Calculated properties

harmonic transition-state theory on rev-vdW-DF2 run on adsorbed HCOOH splitting into adsorbed HCO and OH on Ru(0001) predosed with 1.3 (Cp) per nm², in-plane cell area 1.59 nm² (remark: this method missed its lab check on clean surfaces' barriers) finished: log10 of the forward rate constant in s⁻¹ at 200 °C = 10.2, log10 of the forward rate constant in s⁻¹ at 300 °C = 10.5, log10 of the forward rate constant in s⁻¹ at 400 °C = 10.8